Computed values

Formula; System; Functional; Remark; Result
bare W(110) surface; "tetrakis(dimethylamido)zirconium adsorbed on a full inhibitor layer of aniline (bound by aniline → C6H6N* + ½ H2; 2.7 per nm²), less one molecule per cell,, 1.48 nm² supercell"; r2SCAN+rVV10; its electronic state is in doubt; "shortest intermolecular H···H contact (molecule to inhibitor) 2.05 Å; height of the precursor Zr atom above the topmost heavy atom of the undisturbed layer 3.4 Å; total Bader charge of the adsorbed molecule -0.05 e"
bare Cu(111) surface; "(2,4-dimethylpentadienyl)(ethylcyclopentadienyl)ruthenium adsorbed on a full inhibitor layer of 3-hexyne (bound by hexyne → C6H9* + ½ H2; 2.7 per nm²), 1.48 nm² supercell"; r2SCAN+rVV10; -; "shortest intermolecular H···H contact (molecule to inhibitor) 2.23 Å; height of the precursor Ru atom above the topmost heavy atom of the undisturbed layer 2.4 Å; total Bader charge of the adsorbed molecule 0.00 e"
bare Ru(0001); "bis(ethylcyclopentadienyl)ruthenium adsorbed on a full inhibitor layer of butyltrihydroxysilane (bound by Si(nBu)(OH)3 → SiC4H11O3* + ½ H2; 5.1 per nm²), less one molecule per cell,, 1.57 nm² cell"; r2SCAN+rVV10; the reference layer relaxed to a lower form; "shortest intermolecular H···H contact (molecule to inhibitor) 2.20 Å; height of the precursor Ru atom above the topmost heavy atom of the undisturbed layer 2.5 Å; total Bader charge of the adsorbed molecule 0.01 e"